Relaxed structures from a DFT study of these cases:
- a bilayer of H-MoSTe (Te-Mo-S from the bottom) on H-MoSTe (S-Mo-Te from the bottom) in AbA BcB stacking; sites lettered from the bottom, anions in capitals
- a bilayer of H-MoSTe (Te-Mo-S from the bottom) on H-MoSTe (S-Mo-Te from the bottom) midway between AbA BcB and AbA CaC stacking; sites lettered from the bottom, anions in capitals
- a bilayer of H-MoSTe (Te-Mo-S from the bottom) on H-MoSTe (S-Mo-Te from the bottom) in AbA AbA stacking; sites lettered from the bottom, anions in capitals
- a bilayer of H-MoSTe (Te-Mo-S from the bottom) on H-MoSTe (S-Mo-Te from the bottom) sliding from AbA BcB to AbA CaC stacking; sites lettered from the bottom, anions in capitals
- a bilayer of H-MoSTe (Te-Mo-S from the bottom) on H-MoSTe (S-Mo-Te from the bottom) with its upper layer shifted 1/6 of the cell's long diagonal from AbA AbA stacking; sites lettered from the bottom, anions in capitals
- a bilayer of H-MoSTe (Te-Mo-S from the bottom) on H-MoSTe (S-Mo-Te from the bottom) with its upper layer shifted 5/12 of the cell's long diagonal from AbA AbA stacking; sites lettered from the bottom, anions in capitals

They can include metastable forms, forms that only their symmetry keeps from distorting, and reference structures, such as a clean host or a free molecule. Many lattices were held, and may come from another functional.

A free-standing sheet (2 Mo, 2 S and 2 Te atoms), relaxed in r2SCAN+rVV10:
6
Lattice="2.9009 -1.6749 0 2.9009 1.6749 0 0 0 24" pbc="T T F"
S 0 0 6.496
Mo 1.934 0 7.968
Te 0 0 9.861
Te 0 0 14.139
Mo 1.934 0 16.032
S 0 0 17.504

A free-standing sheet (2 Mo, 2 S and 2 Te atoms), relaxed in r2SCAN+rVV10 with the layers' lateral shift held:
6
Lattice="2.9009 -1.6749 0 2.9009 1.6749 0 0 0 24" pbc="T T F"
S 0.003 0 6.616
Mo 1.934 0 8.087
Te 5.799 0 9.981
Te 0.97 0 14.02
Mo 2.9 0 15.912
S 0.964 0 17.384

A free-standing sheet (2 Mo, 2 S and 2 Te atoms), relaxed in r2SCAN+rVV10:
6
Lattice="2.9009 -1.6749 0 2.9009 1.6749 0 0 0 24" pbc="T T F"
S 0 0 6.771
Mo 1.934 0 8.242
Te 0 0 10.136
Te 1.934 0 13.865
Mo 3.868 0 15.757
S 1.934 0 17.229

A free-standing sheet (2 Mo, 2 S and 2 Te atoms), relaxed in r2SCAN+rVV10 with the layers' lateral shift held:
6
Lattice="2.9009 -1.6749 0 2.9009 1.6749 0 0 0 24" pbc="T T F"
S 5.801 0 6.742
Mo 1.934 0 8.214
Te 0.001 0 10.107
Te 2.416 0 13.893
Mo 4.352 0 15.786
S 2.418 0 17.258

A free-standing sheet (2 Mo, 2 S and 2 Te atoms), relaxed in r2SCAN+rVV10 with the layers' lateral shift held:
6
Lattice="2.9009 -1.6749 0 2.9009 1.6749 0 0 0 24" pbc="T T F"
S 0 0 6.719
Mo 1.934 0 8.191
Te 0 0 10.084
Te 2.901 0 13.916
Mo 4.835 0 15.809
S 2.901 0 17.281

A free-standing sheet (1 Mo, 1 S and 1 Te atoms), relaxed in r2SCAN+rVV10:
3
Lattice="2.9009 -1.6749 0 2.9009 1.6749 0 0 0 24" pbc="T T F"
S 0 0 10.319
Mo 1.934 0 11.79
Te 0 0 13.681

A free-standing sheet (1 Mo, 1 S and 1 Te atoms), relaxed in r2SCAN+rVV10:
3
Lattice="2.8806 -1.6749 0 2.8806 1.6749 0 0 0 18" pbc="T T F"
S 5.76 0 7.314
Mo 1.922 0 8.79
Te 5.76 0 10.686

A free-standing sheet (2 Mo, 2 S and 2 Te atoms), relaxed in rev-vdW-DF2:
6
Lattice="2.8943 -1.671 0 2.8943 1.671 0 0 0 24" pbc="T T F"
S 0 0 6.518
Mo 1.93 0 8
Te 0 0 9.911
Te 0 0 14.089
Mo 1.93 0 16
S 0 0 17.482

A free-standing sheet (2 Mo, 2 S and 2 Te atoms), relaxed in rev-vdW-DF2 with the layers' lateral shift held:
6
Lattice="2.8943 -1.671 0 2.8943 1.671 0 0 0 24" pbc="T T F"
S 0.003 0 6.637
Mo 1.93 0 8.118
Te 5.785 0 10.03
Te 0.968 0 13.97
Mo 2.894 0 15.881
S 0.962 0 17.364

A free-standing sheet (2 Mo, 2 S and 2 Te atoms), relaxed in rev-vdW-DF2:
6
Lattice="2.8943 -1.671 0 2.8943 1.671 0 0 0 24" pbc="T T F"
S 0 0 6.805
Mo 1.93 0 8.287
Te 0 0 10.2
Te 1.93 0 13.801
Mo 3.859 0 15.712
S 1.93 0 17.195

A free-standing sheet (2 Mo, 2 S and 2 Te atoms), relaxed in rev-vdW-DF2 with the layers' lateral shift held:
6
Lattice="2.8943 -1.671 0 2.8943 1.671 0 0 0 24" pbc="T T F"
S 5.787 0 6.772
Mo 1.929 0 8.254
Te 0.002 0 10.166
Te 2.411 0 13.834
Mo 4.342 0 15.746
S 2.413 0 17.228

A free-standing sheet (2 Mo, 2 S and 2 Te atoms), relaxed in rev-vdW-DF2 with the layers' lateral shift held:
6
Lattice="2.8943 -1.671 0 2.8943 1.671 0 0 0 24" pbc="T T F"
S 0 0 6.748
Mo 1.929 0 8.23
Te 0 0 10.142
Te 2.895 0 13.858
Mo 4.824 0 15.77
S 2.894 0 17.252

A free-standing sheet (1 Mo, 1 S and 1 Te atoms), relaxed in rev-vdW-DF2:
3
Lattice="2.8943 -1.671 0 2.8943 1.671 0 0 0 24" pbc="T T F"
S 0 0 10.305
Mo 1.93 0 11.787
Te 0 0 13.695

A free-standing sheet (1 Mo, 1 S and 1 Te atoms), relaxed in rev-vdW-DF2:
3
Lattice="2.874 -1.671 0 2.874 1.671 0 0 0 18" pbc="T T F"
S 5.747 0 7.3
Mo 1.918 0 8.787
Te 5.747 0 10.7

A free-standing sheet (2 Mo, 2 S and 2 Te atoms), relaxed in optB86b-vdW:
6
Lattice="2.8914 -1.6693 0 2.8914 1.6693 0 0 0 24" pbc="T T F"
S 0 0 6.515
Mo 1.928 0 7.998
Te 0 0 9.91
Te 0 0 14.09
Mo 1.928 0 16.002
S 0 0 17.485

A free-standing sheet (2 Mo, 2 S and 2 Te atoms), relaxed in optB86b-vdW with the layers' lateral shift held:
6
Lattice="2.8914 -1.6693 0 2.8914 1.6693 0 0 0 24" pbc="T T F"
S 0.003 0 6.633
Mo 1.928 0 8.116
Te 5.779 0 10.028
Te 0.967 0 13.972
Mo 2.891 0 15.884
S 0.961 0 17.367

A free-standing sheet (2 Mo, 2 S and 2 Te atoms), relaxed in optB86b-vdW:
6
Lattice="2.8914 -1.6693 0 2.8914 1.6693 0 0 0 24" pbc="T T F"
S 0 0 6.801
Mo 1.928 0 8.284
Te 0 0 10.197
Te 1.928 0 13.804
Mo 3.855 0 15.715
S 1.928 0 17.199

A free-standing sheet (2 Mo, 2 S and 2 Te atoms), relaxed in optB86b-vdW with the layers' lateral shift held:
6
Lattice="2.8914 -1.6693 0 2.8914 1.6693 0 0 0 24" pbc="T T F"
S 5.781 0 6.768
Mo 1.927 0 8.251
Te 0.002 0 10.164
Te 2.408 0 13.837
Mo 4.337 0 15.748
S 2.411 0 17.232

A free-standing sheet (2 Mo, 2 S and 2 Te atoms), relaxed in optB86b-vdW with the layers' lateral shift held:
6
Lattice="2.8914 -1.6693 0 2.8914 1.6693 0 0 0 24" pbc="T T F"
S 0 0 6.744
Mo 1.928 0 8.227
Te 0 0 10.139
Te 2.892 0 13.861
Mo 4.819 0 15.773
S 2.891 0 17.256

A free-standing sheet (1 Mo, 1 S and 1 Te atoms), relaxed in optB86b-vdW:
3
Lattice="2.8914 -1.6693 0 2.8914 1.6693 0 0 0 24" pbc="T T F"
S 0 0 10.304
Mo 1.928 0 11.787
Te 0 0 13.696

A free-standing sheet (1 Mo, 1 S and 1 Te atoms), relaxed in optB86b-vdW:
3
Lattice="2.8712 -1.6693 0 2.8712 1.6693 0 0 0 18" pbc="T T F"
S 5.741 0 7.3
Mo 1.916 0 8.787
Te 5.741 0 10.701

A free-standing sheet (2 Mo, 2 S and 2 Te atoms), relaxed in LDA:
6
Lattice="2.8509 -1.646 0 2.8509 1.646 0 0 0 24" pbc="T T F"
S 0 0 6.529
Mo 1.901 0 7.995
Te 0 0 9.892
Te 0 0 14.108
Mo 1.901 0 16.005
S 0 0 17.471

A free-standing sheet (2 Mo, 2 S and 2 Te atoms), relaxed in LDA with the layers' lateral shift held:
6
Lattice="2.8509 -1.646 0 2.8509 1.646 0 0 0 24" pbc="T T F"
S 0.002 0 6.668
Mo 1.901 0 8.134
Te 5.699 0 10.031
Te 0.953 0 13.969
Mo 2.851 0 15.866
S 0.948 0 17.332

A free-standing sheet (2 Mo, 2 S and 2 Te atoms), relaxed in LDA:
6
Lattice="2.8509 -1.646 0 2.8509 1.646 0 0 0 24" pbc="T T F"
S 0 0 6.875
Mo 1.901 0 8.34
Te 0 0 10.239
Te 1.901 0 13.762
Mo 3.801 0 15.659
S 1.901 0 17.126

A free-standing sheet (2 Mo, 2 S and 2 Te atoms), relaxed in LDA with the layers' lateral shift held:
6
Lattice="2.8509 -1.646 0 2.8509 1.646 0 0 0 24" pbc="T T F"
S 5.7 0 6.834
Mo 1.9 0 8.299
Te 0.002 0 10.198
Te 2.374 0 13.803
Mo 4.277 0 15.7
S 2.377 0 17.167

A free-standing sheet (2 Mo, 2 S and 2 Te atoms), relaxed in LDA with the layers' lateral shift held:
6
Lattice="2.8509 -1.646 0 2.8509 1.646 0 0 0 24" pbc="T T F"
S 0 0 6.802
Mo 1.901 0 8.268
Te 0 0 10.166
Te 2.851 0 13.834
Mo 4.751 0 15.732
S 2.851 0 17.198

A free-standing sheet (1 Mo, 1 S and 1 Te atoms), relaxed in LDA:
3
Lattice="2.8509 -1.646 0 2.8509 1.646 0 0 0 24" pbc="T T F"
S 0 0 10.32
Mo 1.901 0 11.786
Te 0 0 13.68

A free-standing sheet (1 Mo, 1 S and 1 Te atoms), relaxed in LDA:
3
Lattice="2.831 -1.646 0 2.831 1.646 0 0 0 18" pbc="T T F"
S 5.661 0 7.315
Mo 1.889 0 8.785
Te 5.661 0 10.685

A free-standing sheet (2 Mo, 2 S and 2 Te atoms), relaxed in r2SCAN+rVV10 with the layers' lateral shift held:
6
Lattice="2.9009 -1.6749 0 2.9009 1.6749 0 0 0 24" pbc="T T F"
S 2.901 1.672 6.682
Mo 1.934 -0.001 8.153
Te 2.901 -1.671 10.046
Te 2.901 0.415 13.954
Mo 4.835 0.419 15.847
S 2.901 0.422 17.318
